When In on Bi's site in rhombohedral Bi2Te3 (R-3m) is calculated with HSE06, the distance from the In atom to its nearest neighbour, Te (charge -2) is 3.13 Å and the displacement of the In atom from the lattice site (charge -2) is 0.02 Å.